First-principles data

yttrium hafnium nitride (Y4Hf5N10) in R-3m, No. 166 was studied in PBEsol, where its formation energy equals -1.8 eV per atom.